r2SCAN+rVV10 run on RbGeIBr2 [Pmc21] finished: ρ_calc = 4.15 g/cm^3, cohesive energy Ec = 2.94 eV/atom
r²SCAN run on rhombohedral K₃BiOSe₃ [R3m, No. 160] finished: ρ_calc = 3.99 g/cm^3, formation energy with respect to competing phases = 152 meV per atom, cohesive energy Ec = 2.97 eV/atom
r2SCAN+rVV10 run on Pb5I2F8 [R3m] finished: ρ_calc = 8.03 g/cm^3, formation energy with respect to competing phases = 48 meV per atom, cohesive energy Ec = 3.89 eV/atom
r²SCAN run on hexagonal Zr₅Sb₃ [P6₃/mcm, No. 193] finished: ρ_calc = 7.55 g/cm^3, formation energy with respect to competing phases = 21 meV per atom, cohesive energy Ec = 5.28 eV/atom, D(EF) = 0.69 per eV per atom
vdW-DF3-opt2 run on tetragonal NbAs (niobium monoarsenide) [I4₁md, No. 109] finished: ρ_calc = 7.98 g/cm^3, formation energy with respect to competing phases = -101 meV per atom, D(EF) = 0.07 per eV per atom [experiment: density = 7.93 g/cm³ (tetragonal)]
r2SCAN+rVV10 run on orthorhombic Li₂SiF₆ (lithium silicofluoride) [Immm, No. 71] finished: ρ_calc = 2.24 g/cm^3, formation energy with respect to competing phases = 52 meV per atom, cohesive energy Ec = 4.86 eV/atom [experiment: Li2SiF6 (hexagonal, P321): density = 2.8 g/cm³]
r2SCAN+rVV10 run on CsBaSb [P63/mmc] finished: ρ_calc = 5.25 g/cm^3, cohesive energy Ec = 2.95 eV/atom
r²SCAN run on orthorhombic LiB₆C [Amm2, No. 38] finished: ρ_calc = 2.29 g/cm^3, formation energy with respect to competing phases = 78 meV per atom, cohesive energy Ec = 5.99 eV/atom